DFT results

Task: estimate the r2SCAN result for a neutral Mg-on-Zn antisite (site 5 of 5) in MgZn₅S₂Se₄ (Cm) (24-atom cell).
Answer: average outward breathing displacement of the defect's nearest neighbours 0.074 Å and maximum host-atom displacement 0.094 Å

Task: estimate the r2SCAN result for a neutral vacancy on the Ti sublattice (site 2 of 2) in Ti₄Nb₃N₇ (C2/m) (42-atom cell).
Answer: average outward breathing displacement of the defect's nearest neighbours 0.070 Å and maximum host-atom displacement 0.137 Å